First-principles data

interstitial hydrogen in amorphous InGaZnO$_4$ quenched at 270 K/ps, charge state +1, H forms a hydroxyl on an O with two Zn neighbours (2.08, 2.11 Å) and one In (2.19 Å), nearest other O 2.21 Å from H; r2SCAN meta-GGA (remark: a learned potential made the glass; this method's wavenumbers just missed their lab check); harmonic O–H stretch wavenumber: 3581 cm^-1; oxygen–hydrogen bond length: 0.975 Å; net Bader charge of H: 0.60 e